First-principles data

* Fe-Co compound Fe2Co13 (No. 2): DFT (r2SCAN) formation enthalpy 0.00 eV atom⁻¹
* cesium sodium lutetium telluride CsNaLu2Te4 (No. 194): r²SCAN+rVV10 formation enthalpy -1.53 eV atom⁻¹
* NaPtAsS2 (No. 4): rev-vdW-DF2 formation enthalpy -0.66 eV atom⁻¹
* barium magnesium antimonide BaMg2Sb2 (No. 164): r²SCAN+rVV10 formation enthalpy -0.96 eV atom⁻¹
* barium indium oxide BaIn2O4 (No. 227): DFT (r2SCAN) formation enthalpy -2.10 eV atom⁻¹
* Ta8Se7S7 (No. 146): r²SCAN+rVV10 formation enthalpy -1.07 eV atom⁻¹
* skutterudite Sn3Ir2S3: DFT (r2SCAN) formation enthalpy -0.56 eV atom⁻¹
* MgTeO3 (R-3): r²SCAN+rVV10 formation enthalpy -1.94 eV atom⁻¹
* Th3N3BrF2 (No. 166): r²SCAN+rVV10 formation enthalpy -2.81 eV atom⁻¹
* gadolinium oxide (No. 11): BEEF-vdW formation enthalpy -3.41 eV atom⁻¹ [expt.: Gd2O3 (Ia-3): formation enthalpy = -1820 kJ/mol]
* KPt2Sn (P63/mmc): DFT (r2SCAN) formation enthalpy -0.39 eV atom⁻¹
* CsTi3Sn2Sb3 (P6/mmm): r²SCAN+rVV10 formation enthalpy -0.43 eV atom⁻¹